First-principles data

Within r2SCAN ΔSCF, a Zn atom (neighbours O at 1.89, 1.95, 2.01 and 2.04 Å; nearest metal In at 2.99 Å; 3.77 Å from the defect) at interstitial H (charge +1; as a hydroxyl; nearest metals Ga at 2.3 Å, In at 2.6 Å, Ga at 2.6 Å, Zn at 2.7 Å and Ga at 2.9 Å) in amorphous form of InGaZnO$_{4}$ (remark: not checked against measurements; a learned potential made the glass; without the cell's charged background, about 0.2 eV higher per unit of positive charge) is found to have a Zn 2p binding energy relative to the average for zinc in the defect-free film of -0.22 eV. A Zn atom (neighbours O at 1.91, 1.92, 1.95 and 1.98 Å; nearest metal Zn at 2.81 Å; 2.4 Å from the defect) at interstitial H (charge +1; as a hydroxyl; nearest metals Zn at 2.4 Å, In at 2.5 Å, Ga at 2.5 Å, Ga at 2.5 Å and Zn at 2.6 Å) in amorphous 2:1:2 indium-gallium-zinc oxide was studied in LAK ΔSCF on r2SCAN geometries (remark: not checked against measurements; a learned potential made the glass; without the cell's charged background, about 0.2 eV higher per unit of positive charge), where its Zn 2p binding energy relative to the average for zinc in the defect-free film equals 0.01 eV.